According to r2SCAN+rVV10, the (11-23) surface of Mg₃Al₂Se₆ (space group R3) has a surface energy σ of 0.56 J/m².
According to r2SCAN, the (1 0 0) surface of CsYMo₂O₈ (space group P2/c) has a surface energy σ of 0.20 J/m².
According to r2SCAN+rVV10, the (01-12) surface of PtBrCl (space group R-3m) has a surface energy σ of 0.16 J/m².
At the r2SCAN level, the (0 0 1) surface of Rb₂O₂ (space group Immm) shows a surface energy σ of 0.32 J/m².
At the r2SCAN level, the (1 1 1) surface of half-Heusler MgPdSb (space group F-43m) shows a surface energy σ of 0.91 J/m².
At the r2SCAN level, the (1 1 1) surface of Nb₆FeRh (space group Pm-3) shows a surface energy σ of 2.65 J/m².
According to r2SCAN, the (10-11) surface of Zn₂Al₂O₅ (space group R3m) has a surface energy σ of 1.41 J/m².
At the r2SCAN level, the (11-20) surface of Pt₉Ag₁₇Sn (space group R3m) shows a surface energy σ of 1.27 J/m².
At the r2SCAN level, the (101) surface of In2AsTe (space group P4/mmm) (remark: perhaps lowered by a distortion) shows a surface energy σ of 0.31 J/m².
According to r2SCAN, the (110) surface of Be32Se31S (space group P-43m) has a surface energy σ of 0.57 J/m².
At the r2SCAN+rVV10 level, the (0 0 1) surface of AgMnBr₄ (space group P2₁/c) shows a surface energy σ of 0.12 J/m².
At the r2SCAN+rVV10 level, the (0 1 0) surface of Sr₃Ga₂P₄ (space group C2/c) shows a surface energy σ of 0.72 J/m².